Calculated properties

According to r²SCAN, the recoil ejection of SiF3 from the surface of H-terminated Si(111) (one H per surface Si) after addition of 2.6 HF per nm² (SiF3 recoiling as a unit along the outward normal, bound to the surface by 1 Si–Si bond, its Si initially 0.65 Å below the uppermost atom, 1.15 nm² supercell at 0 K) (remark: Bader's method divides the host's own bonds unreliably) has a Bader charge of the kicked Si (before the kick) of 2.08 e and a mean Bader charge of the Si bonded to it (before the kick) of 0.86 e.
According to r²SCAN, the recoil ejection of SiHF from the surface of slab of Si0.5Ge0.5(100)-(2×1) with each dimer atom capped by a single H and HF subsequently added at an areal density of 0.8 nm⁻² (whole SiHF group kicked along the outward surface normal, 2 Si–Si bonds to the surface, group's Si atom 1.47 Å below the topmost atom, 1.22 nm² cell, 0 K) (remark: Bader's method divides the host's own bonds unreliably) has a Bader charge of the kicked Si (before the kick) of 1.46 e and a mean Bader charge of the Si bonded to it (before the kick) of 0.11 e.